| Formula | Theory | Remark | Result |
|---|---|---|---|
| gas-phase reaction InH2(OEt) → InH + EtOH | CCSD(T)//PBE0-D3(BJ) | not checked against measurements | reaction enthalpy at 298 K 31.6 kJ/mol |
| ligand redistribution WO2Cl2(g) + BH3(g) → WH(O)2Cl(g) + BH2Cl(g) | PBE0-D3(BJ)//ωB97X-D3(BJ) | not checked against measurements | enthalpy of reaction at 298 K 27.8 kJ/mol |